Calculated properties

## Mg5Zn4 (I4/mmm)
HISS results
density of states within about 0.4 eV of the Fermi energy: 0.287 states/eV per atom

## Ni₄PdPt₄Fe₃ (Pm), neutral Pd on the Fe site (Pd_Fe) (next to 6 Ni, 2 Pd and 4 Pt), calculated in a cell of 24 atoms
HSE results
density of states within about 0.4 eV of the Fermi energy: 0.302 states/eV per atom
DOS spin polarization near E_F: -26.79 %
total spin magnetic moment of the cell: 29.39 Bohr magnetons
largest local magnetic moment (spin contribution): 3.650 Bohr magnetons

## Zr₆N₂O (Pnnm)
HSE results
density of states within about 0.4 eV of the Fermi energy: 0.513 states/eV per atom

## Sc3Zr (C2/m), neutral N interstitial, 32-atom cell
r²SCAN+SOC results
density of states within about 0.4 eV of the Fermi energy: 1.411 states/eV per atom

## Fe4Ir4Mn4Al3Ga (P-43m)
HSE results
density of states within about 0.4 eV of the Fermi energy: 0.438 states/eV per atom
DOS spin polarization near E_F: -25.77 %
largest local magnetic moment (spin contribution): 4.114 Bohr magnetons

## TiNb3Mo4 (Pmmm)
MS-PBEl results
density of states within about 0.4 eV of the Fermi energy: 0.950 states/eV per atom

## Y₄C₅ (Pbam)
vdW-DF2 results
remark: doubtful: the cell's symmetry or starting geometry may have kept it from a lower structure
density of states within about 0.4 eV of the Fermi energy: 0.382 states/eV per atom

## HfTi₂CN₂ (P3̄m1), Zr substitutional on Hf (Zr_Hf), 25% Zr-doped
HSE03 results
density of states within about 0.4 eV of the Fermi energy: 0.279 states/eV per atom

## Mn₄TiSc (F4̄3m), Ta substitutional on Sc (Ta_Sc), site fraction 1/4
WC results
density of states within about 0.4 eV of the Fermi energy: 1.176 states/eV per atom
DOS spin polarization near E_F: 30.47 %
total spin magnetic moment of the cell: 9.958 Bohr magnetons
largest local magnetic moment (spin contribution): 0.826 Bohr magnetons

## Sc₆PAs₅ (C2/m), Te substitutional on As (Te_As) (site 3 of 3), site fraction 1/20
HSE results
density of states within about 0.4 eV of the Fermi energy: 0.100 states/eV per atom

## Sn₂AlBa₃O₉ (P3̄m1), neutral O vacancy (V_O) (next to 2 Sn), calculated in a cell of 30 atoms
r²SCAN results
density of states within about 0.4 eV of the Fermi energy: 0.012 states/eV per atom

## Ge₄Si₁₁C (Pm), neutral Si vacancy (V_Si) (site 8 of 11), calculated in a cell of 32 atoms
MN15-L results
density of states within about 0.4 eV of the Fermi energy: 0.125 states/eV per atom

## Al₆CoLa (P4/mmm), Zn substitutional on Al (Zn_Al) (5-fold site), site fraction 1/24
r²SCAN results
density of states within about 0.4 eV of the Fermi energy: 0.394 states/eV per atom

## TiPtSTe3 (P3m1)
LDA results
density of states within about 0.4 eV of the Fermi energy: 0.680 states/eV per atom
DOS spin polarization near E_F: 6.62 %
largest local magnetic moment (spin contribution): 0.115 Bohr magnetons

## WRh3 (P63/mmc), Cu substituting for W, 1 in 6
GGA-PBEsol results
density of states within about 0.4 eV of the Fermi energy: 0.815 states/eV per atom

## Pb₂AlTi₅ (I4/mcm)
r²SCAN+SOC results
density of states within about 0.4 eV of the Fermi energy: 1.044 states/eV per atom